DFT results

At the r²SCAN+rVV10 level, AcCuTeSe [P21/c] shows a formation energy of -1.43 eV/atom.

According to r2SCAN, SrCaCuScO3S [P4/nmm] has a formation energy of -2.71 eV/atom.

According to r²SCAN+rVV10, TlBi4V5W4O32 [P1] has a formation energy of -2.15 eV/atom.

At the r²SCAN+rVV10 level, CuNi(CN)4 [Cmcm] shows a formation energy of 0.38 eV/atom.

At the r2SCAN level, Hf2Os4SnSi [P4/mmm] shows a formation energy of -0.40 eV/atom.

At the r2SCAN level, Ta2Nb3O12 [Pbcn] shows a formation energy of -2.86 eV/atom.

According to r2SCAN, La2SiTe2 [P21/m] has a formation energy of -1.39 eV/atom.

At the r²SCAN+rVV10 level, MnTaO2N [Cc] shows a formation energy of -2.09 eV/atom.

At the r²SCAN+rVV10 level, CaO2 [C2/c] shows a formation energy of -2.22 eV/atom. Measurements on CaO2 (C11, I4/mmm) find a formation enthalpy of -652.7 kJ/mol (298.15 K).

According to r2SCAN, CaMgNiH4 [P213] has a formation energy of -0.48 eV/atom.

At the r²SCAN+rVV10 level, HgZn6Ga2S9Cl2 [Imm2] shows a formation energy of -0.92 eV/atom.

At the r2SCAN level, BaTb2O4 [Pnma] shows a formation energy of -3.58 eV/atom.